Calculated properties

We ran r²SCAN on the (100) face of MgAu2O4 (P21/c, #14) and found that its E_vac − E_VBM is 6.27 eV.
When the (010) face of NaFeS2 (C2/c, #15) is calculated with r²SCAN, the E_vac − E_VBM is 5.53 eV.
When the (103) face of Zn2Ga2Te3 (I41/amd, #141) is calculated with r2SCAN+rVV10, the E_vac − E_VBM is 4.25 eV.
We ran r²SCAN on the (11-20) face of Cd4Te3S (R3m, #160) and found that its E_vac − E_VBM is 5.63 eV.
When the (010) face of Ba2MgO3 (C2/c, #15) is calculated with r²SCAN, the E_vac − E_VBM is 2.93 eV.
When the (10-11) face of α-boron oxide is calculated with r²SCAN, the E_vac − E_VBM is 8.47 eV.
We ran r²SCAN on the (111) surface of Hg2GaSCl2 (C2/m) and found that its E_vac − E_VBM is 5.84 eV.
We ran r²SCAN on the (001) face of MgSb2Se4 (Pnma, #62) and found that its E_vac − E_VBM is 5.85 eV.
When the (102) surface of CdGaAlSiAs4 (P-421m) is calculated with r²SCAN, the E_vac − E_VBM is 5.40 eV.
When the (110) face of zinc-blende boron phosphide (F-43m, #216) is calculated with r2SCAN+rVV10, the E_vac − E_VBM is 5.71 eV.
We ran r²SCAN on the (110) face of gallium arsenide (GaAs) and found that its E_vac − E_VBM is 5.15 eV. Measurements on it find an ionisation energy of 5.5 eV (zinc blende, single crystal, (110) face, cleaved in UHV).
We ran r2SCAN+rVV10 on the (10-12) face of BaAgP (P63/mmc, #194) and found that its E_vac − E_VBM is 3.09 eV.
When the (0001) face of Cs2Sn2O3 (R-3m, #166) is calculated with r²SCAN, the E_vac − E_VBM is 2.65 eV.
When the (100) face of BeCd2ZnAs8 (P-1, #2) is calculated with r2SCAN+rVV10, the E_vac − E_VBM is 4.54 eV.
When the (110) face of chalcopyrite magnesium silicon phosphide is calculated with r2SCAN+rVV10, the E_vac − E_VBM is 5.66 eV.
When the (011) face of CaMnAlF7 (P2/m, #10) is calculated with r2SCAN+U, the E_vac − E_VBM is 6.34 eV.
We ran r²SCAN on the (101) face of behierite (tantalum borate) and found that its E_vac − E_VBM is 7.48 eV.
When the (0001) face of TmSiO (R-3m, #166) is calculated with r²SCAN (remark: 4f levels left out), the E_vac − E_VBM is 3.32 eV.
We ran r2SCAN+U on the (0001) face of CdNiO3 (R-3, #148) (no spin) and found that its E_vac − E_VBM is 5.85 eV.
We ran r²SCAN on the (100) surface of Mg2SbN3 (Imm2) and found that its E_vac − E_VBM is 4.80 eV.
We ran r²SCAN on the (11-20) face of Ag2HfO3 (R3c, #161) and found that its E_vac − E_VBM is 5.82 eV.
When the (110) face of Ti2GeO6 (Pbcn, #60) is calculated with r²SCAN, the E_vac − E_VBM is 7.29 eV.
We ran r²SCAN on the (110) face of HgAsP (Pna21, #33) and found that its E_vac − E_VBM is 4.82 eV.
When the (0001) face of KNbS2 (P63/mmc, #194) is calculated with r²SCAN, the E_vac − E_VBM is 2.16 eV.
We ran r2SCAN+rVV10 on the (01-12) face of delafossite cuprous ferrite and found that its E_vac − E_VBM is 4.96 eV.
We ran r2SCAN+rVV10 on the (001) face of vanadium pentoxide (V2O5) (C2, #5) and found that its E_vac − E_VBM is 7.86 eV.
We ran r²SCAN on the (100) face of Zn2GaTaN4 (I-4, #82) and found that its E_vac − E_VBM is 6.18 eV.
When the (001) surface of CuAlS2 (P-4m2) is calculated with r²SCAN, the E_vac − E_VBM is 4.89 eV.
When the (010) face of BeCN2 (Amm2, #38) is calculated with r2SCAN+rVV10, the E_vac − E_VBM is 4.93 eV.
When the (110) face of copper cobaltite (CuCo2O4) (I41/amd, #141) is calculated with r²SCAN, the E_vac − E_VBM is 5.29 eV.
We ran r²SCAN on the (01-11) face of BaMg2N2 (P-3m1, #164) and found that its E_vac − E_VBM is 2.54 eV.
When the (112) face of La2FeRhO6 (P21/c, #14) is calculated with r²SCAN, the E_vac − E_VBM is 5.05 eV.